Formula & Space group & System & Theory & Remark & Result \\
\hline
gallium nitride (GaN) & - & gallium-site boron complexed with interstitial nitrogen, charge +3, Cs symmetry, local vibrational mode: the 3rd highest of 13 & HSE06 at r2SCAN's lattice & - & harmonic frequency 1237 cm^-1 \\
a Si dangling bond (backed by three C) with added OH near the interface of SiO2 on the polar faces of 4H-SiC (model 3) & - & 0.7 Å into the 4H-SiC from interface 1, the Si face, (0001), of 4H-SiC against SiO2 & r2SCAN & one site in one model; the site was built around H, so may be tight; a lower structure may be missing; its depth differs with its charge; not checked against measurements & passivation reaction energy (negative if exothermic) exchanging atoms with O2 molecules and H2 molecules (Fermi level at mid-gap of 4H-SiC) -5.10 eV; H$_{2}$O-based passivation reaction energy with 1/2 H$_{2}$ by-product (negative if exothermic), Fermi energy at mid-gap of 4H-SiC -2.61 eV \\
substitution of Si by Cl at the coincidence interface formed by the Si-terminated (111) surface of CoSi$_{2}$ and the (0001) surface of Ru & - & areal solute density 1/0.86 nm⁻², commensurate 7:13 surface cells, θ = 5.2°, ε(Ru) = 2%, 2% & r2SCAN & not checked against measurements; an idealized interface, with no sites tried inside the Ru & E$_{seg}$ at the most stable segregation site, relative to a substitutional site in bulk CoSi$_{2}$ (negative if bound) -0.43 eV \\
silanol-bearing (4.9 single SiOH per nm²) α-cristobalite SiO$_{2}$(101) given 2.5 HCl per nm² & - & one impact of a neutral 25 eV Ar atom, incident along the normal, on a line that passes 1.64 Å from O 0.3 Å below the top and 1.97 Å from H at the top, slab at 0 K, depths below the host's highest atom, negative above it & r2SCAN molecular dynamics & the total energy wasn't well conserved; one trajectory, not a mean & rise in potential energy 1.2 fs into the simulation -0.01 eV; rise in potential energy 7.1 fs into the simulation 0.01 eV; rise in potential energy 13 fs into the simulation 0.05 eV; rise in potential energy 18.9 fs into the simulation 0.13 eV; rise in potential energy 24.9 fs into the simulation 0.61 eV; rise in potential energy 30.8 fs into the simulation 2.07 eV \\
rutile tin dioxide & P4$_{2}$/mnm, #136 & oxygen-site sulfur, charge +1, spin 1/2, about C2v symmetry, nucleus: Sn with 6 O at 2.03 to 2.07 Å, 4.84 Å from the atom with the most spin & PBEsol on HSE06 geometries & this charge is never the stable one; the isotropic part lacks core polarization & a$_{iso}$(¹¹⁹Sn) 16.5 MHz; anisotropic ¹¹⁹Sn hyperfine coupling constant b (A∥ = a + 2b) 0.25 MHz \\
molybdenum monocarbide (MoC) & P$\bar{6}$m2, #187 & vacancy-mediated gallium diffusion, C sublattice, paired with V_C, rich limits at the elemental references or the onset of spontaneous vacancy formation, other compounds not considered & PBEsol on r2SCAN geometries & the same calculation in r2SCAN missed its lab check; diffusion in real samples may be far faster & Q with thermal equilibrium vacancies (Mo-rich limit) 3.58 eV; Q with thermal equilibrium vacancies (C-rich limit) 4.03 eV \\
amorphous gallium zinc oxide with an atomic Ga:Zn ratio of 5:1 & - & O atom (of a hydroxyl; neighbours Ga at 1.85 Å (which has 4 O), Zn at 2.13 Å (5 O); H at 0.981 Å; 0.98 Å from the defect) at interstitial H (charge -1; as a hydroxyl; nearest metals Ga at 2.3 Å, Ga at 2.5 Å, Ga at 2.6 Å, Zn at 2.7 Å and Ga at 2.9 Å) & HSE06 on r2SCAN geometries & such values missed their lab check; a learned potential made the glass; metals trap two of the electrons & ¹⁷O QCC (C_Q) 6.56 MHz; η (EFG) 0.40 \\
amorphous oxide with a metal composition of In:Ga:Zn = 1:3:6 & - & O atom (bonded to 1 In, 1 Ga and 1 Zn at 1.84 to 2.12 Å) (the lower in coupling of 2 such), no defects, quench #5 & r2SCAN & such values missed their lab check; a learned potential made the glass & ¹⁷O QCC (C_Q) 4.95 MHz; η (EFG) 0.41 \\